Computed values

Compound, Space group, Case, Theory, Result
CdSiTe3, P42/mnm, -, r²SCAN+rVV10, ρ 5.00 g/cc; energy relative to competing phases 28 meV per atom; cohesion energy 2.94 eV/atom
monoclinic Mg6Sn10IrSbO30, Cm, (130) surface, r²SCAN, E_surf 0.91 J m-2
monoclinic ordered Cs0.5K0.5InF3, Pc, -, r²SCAN+rVV10, ρ 4.46 g/cc; cohesion energy 4.00 eV/atom
orthorhombic Ag12Cu4SbBr15, Fmm2, -, r²SCAN, calculated energy band gap 0.22 eV
monoclinic Pt5Cd2AlSi7, C2/c, -, r²SCAN, net spin moment 0.00 μB per atom
rhombohedral Sn3Si2O(PO4)6, R-3, (10-14) surface, r²SCAN, E_surf 1.48 J m-2
monoclinic BiScSn6O16, C2/m, -, r²SCAN, shear modulus G 89 GPa; Young's modulus 232 GPa
rhombohedral TlPrTe2, R-3m, -, r²SCAN+rVV10, formation energy -1.26 eV/atom
hexagonal Ba4Nb2O9, P6_3/m, -, HSE, calculated minimum direct band gap 5.16 eV
tetragonal W4Si8O27, P4, -, HSE, calculated minimum direct band gap 1.75 eV
Ca5Y2O7, I4/mmm, -, r²SCAN, ρ 4.23 g/cc; cohesion energy 5.91 eV/atom; DOS(EF) 0.089 per eV per atom
rhombohedral Cu2CdGe3S8, R-3m, -, r²SCAN, net spin moment 0.00 μB per atom